Simulation summary

Task: estimate the constrained RPA (on PBEsol's bands without spin) result for CoS2O7 (space group C2, #5).
Answer: partially screened Coulomb interaction U of the frontier d bands (cRPA) 5.6 eV, Hund's exchange JH of the frontier d bands from constrained RPA 0.58 eV, cRPA U/W ratio of the frontier d bands 4.84 and ratio (cost of electron transfer between two ions)/(orbital broadening by hopping) 11.28

Q: What does r2SCAN+rVV10 give for Na2Se (sodium selenide) (space group P-62m, #189)?
A: The D_calc is 2.97 g/cm3, the decomposition energy ΔEd (compound minus competing phases) is 28 meV/atom and the cohesive energy is 2.88 eV/atom.
Experiment gives Na2Se (Fm-3m) a density of 2.625 g/cm³ (283 K) and a cohesive energy of 2.72 eV per atom (heats of formation).

Q: What does r2SCAN+U give for CrGeO4 (space group C2/m, #12)?
A: The bulk modulus B is 239 GPa.

Task: estimate the r2SCAN+U+rVV10 result for ScTi8Cl18 (space group P2/m, #10) (remark: the magnetic order is undecided).
Answer: maximum local moment m_max 1.82 Bohr magnetons and saturation magnetic polarisation Js 0.08 T